When WMo2 [P-1] is calculated with DFT-r2SCAN, the plasma frequency is 7.63 eV, the rms Fermi velocity is 8.52 ×10⁵ m/s, the resistivity times mean free path is 7.62 ×10⁻¹⁶ Ω m², the lowest plasma frequency is 7.13 eV, the highest plasma frequency is 7.94 eV and the resistivity times mean free path along best axis is 6.98 ×10⁻¹⁶ Ω m².
We ran DFT-r2SCAN on MgGa14Sn [Amm2] and found that its electrons per atom (filled shells, Sn 5p) is 2.5 and its band centre from the Fermi level (filled shells, Sn 5p) is -3.25 eV.
When Na$_2$TbInCl$_6$ [R3] is calculated with r2SCAN+rVV10 (remark: 4f levels left out), the energy above hull is 38 meV/atom and the density is 3.21 g/cm³.
We ran DFT-r2SCAN on Yb(IO$_3$)$_3$ [P2$_1$/c] and found that its net magnetic moment is 0.0 μB per atom.
We ran DFT-r2SCAN on the 121Sb Mössbauer spectrum of Sr2Pd4GeSb3 [P-4m2] and found that its mean isomer shift against InSb is 1.02 mm/s.
When Na$_3$Sc(BO$_3$)$_2$ [P2$_1$/c] is calculated with DFT-HSE06, the calculated band gap is 5.6 eV.
We ran DFT-r2SCAN on Cu$_3$Al [P4/mmm] and found that its formation energy is -0.2 eV per atom. When Cu3Al (phase not stated) is measured, the formation enthalpy is -16.8 kcal/mol (298 K).
We ran r2SCAN+rVV10 on K$_3$Na$_2$TlBr$_6$ [C2/m] and found that its electron mass (along b) is 0.49 m_e, its electron mass (at 28° from the normal to the ab plane) is 0.99 m_e and its electron mass (at 6° from [10−1]) is 3.0 m_e.
When C$_6$H$_7$O$_2$P [Pna2$_1$] is calculated with r2SCAN+rVV10, the nearest neighbours (H–O) is 1.03 Å, the nearest neighbours (C–H) is 1.08 Å, the nearest neighbours (C–C) is 1.39 Å and the nearest neighbours (H–P) is 1.40 Å.
When ordered ScGa$_{0.75}$Al$_{0.25}$ [Pmm2] is calculated with DFT-r2SCAN, the nearest neighbours (Ga–Al) is 2.54 Å, the nearest neighbours (Ga–Ga) is 2.54 Å and the nearest neighbours (Sc–Ga) is 2.86 Å.
When Ti2NbGa4 [I4/mmm] is calculated with DFT-r2SCAN, the reflectance (450 nm) is 46 %, the reflectance (550 nm) is 50 %, the reflectance (633 nm) is 49 % and the reflectance (650 nm) is 49 %.
We ran DFT-r2SCAN on LaMg$_9$Pd$_2$ [I4$_1$/amd] and found that its interband ε2 (3 eV) is 9.6 and its interband ε2 (5 eV) is 2.8.